Computed values

tin lead oxide (Sn3PbO8) (Pm), biaxially strained by -2% in the (001) plane / CAM-B3LYP / optical absorption threshold at 10 per micron 5.769 eV / reflectivity at 589 nm 9.421 % / 589 nm refractive index 1.886 / imaginary part of the refractive index at 589 nm 0.000 / 193 nm refractive index 2.227 / imaginary part of the refractive index at 193 nm 0.326
LaBi2O4Cl (P4/mmm) / DFT (PBEsol) / optical absorption threshold at 10 per micron 3.440 eV / reflectivity at 589 nm 20.83 % / 589 nm refractive index 2.677 / imaginary part of the refractive index at 589 nm 0.080 / 193 nm refractive index 1.796 / imaginary part of the refractive index at 193 nm 1.988
chalcopyrite silver gallium sulfide, biaxially strained by +1.2% in the (100) plane / HSE06 hybrid DFT / optical absorption threshold at 10 per micron 3.533 eV / reflectivity at 589 nm 19.63 % / 589 nm refractive index 2.591 / imaginary part of the refractive index at 589 nm 0.001 / 193 nm refractive index 2.473 / imaginary part of the refractive index at 193 nm 1.416; vs measured: unstrained AgGaS2 (chalcopyrite, I-42d): refractive index = 2.4 (mid-infrared)
KSrSb (P4/nmm) / HSE06 hybrid DFT / optical absorption threshold at 10 per micron 2.396 eV / reflectivity at 589 nm 25.47 % / 589 nm refractive index 3.029 / imaginary part of the refractive index at 589 nm 0.155 / 193 nm refractive index 0.745 / imaginary part of the refractive index at 193 nm 1.352
Hf1 Pt1 S3 Te1 (P3m1), uniaxial strain ε = +1.5% along [0001] / TPSS / optical absorption threshold at 10 per micron 1.322 eV / reflectivity at 589 nm 36.91 % / 589 nm refractive index 3.501 / imaginary part of the refractive index at 589 nm 1.391 / 193 nm refractive index 1.917 / imaginary part of the refractive index at 193 nm 2.036
cadmium metastannate (R-3c) / DD-r2SCANH / optical absorption threshold at 10 per micron 4.339 eV / reflectivity at 589 nm 10.73 % / 589 nm refractive index 1.974 / imaginary part of the refractive index at 589 nm 0.000 / 193 nm refractive index 2.133 / imaginary part of the refractive index at 193 nm 0.391
Ag1 Ba2 F2 Li1 Te2 (P-4m2), +6.75% shear, axes [001] and [100] / r2SCAN meta-GGA / optical absorption threshold at 10 per micron 3.203 eV / reflectivity at 589 nm 18.93 % / 589 nm refractive index 2.540 / imaginary part of the refractive index at 589 nm 0.000 / 193 nm refractive index 1.374 / imaginary part of the refractive index at 193 nm 1.540
Cu1 F1 Se1 Sr1 (P4/nmm), biaxially strained by -0.75% in the (001) plane / HLE17 / optical absorption threshold at 10 per micron 3.447 eV / reflectivity at 589 nm 16.72 % / 589 nm refractive index 2.384 / imaginary part of the refractive index at 589 nm 0.000 / 193 nm refractive index 2.023 / imaginary part of the refractive index at 193 nm 1.109